Crystal  Case  Functional  Remark  Log10 of the uptake rate on Mo(110) over that on Si3N4 (150 °C)  Log10 of the uptake rate on Mo(110) over that on Si3N4 (250 °C)
bare Mo(110) versus amorphous Si₃N₄ with 4.3 NH₂ and 4.3 NH per nm²  initial uptake of Mo(CO)6 after the inhibitor butanoic acid (100 Pa; a full layer wherever it stays), precursor at 10 Pa  transition-state theory on rev-vdW-DF2//r²SCAN+rVV10 (no better than guessing on published processes)  this method missed its lab check on sticking probabilities; first steps on ideal surfaces, not a film's selectivity; one patch of a glass that a learned potential made; the slab has a lower form; this approach missed its lab check on selectivity; uptake on Mo(110) is rough  -8.1  -7.2